Cd1 Li1 P1 S4 in I-4
functional: PBEsol
hole mass (harmonic mean over directions): 0.955 m_e

Br1 Cl5 Cs2 Pb1 in I4mm
functional: DD-RSH-CAM
calculated smallest direct gap: 3.487 eV

Y2Mn2CSi2 in C2/m, spins ferromagnetic
functional: MS-PBEl
density of states within about 0.2 eV of the Fermi level: 0.563 states/eV per atom
spin polarisation near the Fermi level: -7.17 %
largest spin moment on one atom: 1.257 μB

Al2 Mg1 O6 Sn1 in P-3m1
functional: r²SCAN+D3(BJ)
onset of strong absorption (10 per μm): 5.368 eV
reflectance at 589 nm: 8.639 %
refractive index at 589 nm: 1.827
extinction coefficient at 589 nm: 0.083
refractive index at 193 nm: 1.979
extinction coefficient at 193 nm: 0.287

Cl6 O1 S1 Ti1 in P-1, -3% biaxial (001) strain at constant perpendicular cell length
functional: HSE06+D3(BJ)
calculated smallest direct gap: 3.677 eV

titanium monosilicide in Cmmm
functional: PET-OMat-S (machine-learned potential)
formation energy: -0.5 eV per atom
experimental value: TiSi (orthorhombic, Pnma): formation enthalpy -39.2 kcal/mol

VFeCoGa in F-43m, +0.8% uniaxial strain along [001]
functional: MS1
calculated band gap: 0.0 eV

Sc1 Se1 Y1 in P4/nmm, +1.6% biaxial (001) strain at constant perpendicular cell length
functional: PBEsol
calculated band gap: 0.0 eV

C6H10Cl4N4Pt in P-1, pressure: 2 GPa
functional: HSE06+D3
longest distance from Cl to its first shell of neighbours: 2.292 Å
change in volume: -11.03 %

Pt2 Ta1 in Fd-3m
functional: PBEsol
formation energy: -0.3 eV per atom

As2 La6 P3 Te1 in C2/m
functional: PBEsol
elastic Debye temperature: 292.2 K

C16H10ZnN4O2 in P-1, uniaxial strain ∥ [100]: -1.2%
functional: GAM
calculated smallest direct gap: 2.586 eV

Al1 N1 Zr3 in Cmcm
functional: HSE06
volume: 17 Å³ per atom

Fe4 Pd3 Pt2 in Imm2
functional: PBEsol
volume: 13 Å³ per atom

As2 Ca1 La1 Pd2 in P-3m1, (0001) in-plane biaxial strain of -2.25%
functional: HSE06
density of states within about 0.2 eV of the Fermi level: 0.179 states/eV per atom

As2 Bi2 Hf3 Ti1 in P3m1
functional: r2SCAN
density: 10.96 g/cm³
mean distance to the nearest neighbour: 2.707 Å
lattice constant a: 3.903 Å
lattice constant c: 13.21 Å
mean distance from the Ti site to its 3 nearest neighbours: 2.567 Å

N2 Si2 Ti3 V1 in P-3m1
functional: PET-OMat-S (machine-learned potential)
elastic constant C44: 145.7 GPa
Poisson's ratio (Hill average): 0.265
longitudinal speed of sound in a polycrystal: 8.260 km/s
transverse speed of sound in a polycrystal: 4.673 km/s
elastic Debye temperature: 673.7 K

Fe1 Ga2 Hf1 Mn1 in I-4m2
functional: PBEsol
remark: doubtful
magnetocrystalline anisotropy (positive for an easy axis): 0.332 meV/atom
magnetocrystalline anisotropy per volume (positive for an easy axis): 3.610 MJ/m³

Hf3 Te1 in I-4
functional: HSE06
density of states within about 0.4 eV of the Fermi level: 0.481 states/eV per atom

TaWMo2S8 in Cm
functional: r2SCAN
remark: doubtful: it includes the strain energy of another functional's geometry
formation energy: -1.0 eV per atom

Cd2 Pb1 Se1 Te2 in I4/mmm
functional: MACE-MPA-0 (machine-learned potential)
remark: without LO-TO splitting
highest zone-center phonon: 103 cm⁻¹

WSbS5 in C2/c
functional: AM05
density of states within about 0.4 eV of the Fermi level: 0.382 states/eV per atom

C4 Si1 Ta2 V1 in P3m1, in the unit cell of Ta2NbSiC4
functional: r2SCAN
mean distance to the nearest neighbour: 2.005 Å
mean distance from the V site to its 4 nearest neighbours: 2.017 Å

C6H4ClNO in P21
functional: rVV10
remark: doubtful
hole mass (harmonic mean over directions): 2.231 m_e

Ta2VCo3 in P63/mmc
functional: MACE-MPA-0 (machine-learned potential)
lowest optical phonon at the zone centre (negative if imaginary): 57.33 cm⁻¹

Sc2Se2Te in R3m
functional: optPBE-vdW
formation energy: -1.5 eV per atom

C6H10N2O4 in Ibam, at 3 GPa
functional: CHGNet 0.3.0+D3(BJ) (machine-learned potential)
remark: without LO-TO splitting
highest zone-center phonon: 3096 cm⁻¹

Fe3 Ni5 in R-3m, (0001) in-plane biaxial strain of -0.8%
functional: PBEsol
lattice constant a: 2.448 Å
lattice constant c: 48.77 Å
density: 9.075 g/cm³
mean distance to the nearest neighbour: 2.448 Å
shortest distance from Ni to its first shell of neighbours: 2.448 Å
longest distance from Ni to its first shell of neighbours: 2.487 Å

C14H10Br2 in P21/c, pressure: 1.5 GPa
functional: HSE06+D3
calculated band gap: 4.5 eV

YTiAu6 in P1
functional: r2SCAN
lattice constant a: 4.818 Å
lattice constant b: 4.954 Å
lattice constant c: 6.147 Å
density: 14.92 g/cm³
mean distance to the nearest neighbour: 2.836 Å

A15 triniobium aluminide in Pm-3n, uniaxial strain ∥ [001]: -0.5%
functional: PET-MAD-S 1.6 (machine-learned potential)
energy relative to the unstrained cell: 0.153 meV/atom
uniaxial stress, positive in tension: -0.568 GPa

Be1 Mn1 S2 in I-42d, pressure: 3 GPa
functional: r2SCAN
electron effective mass: 1.63 electron masses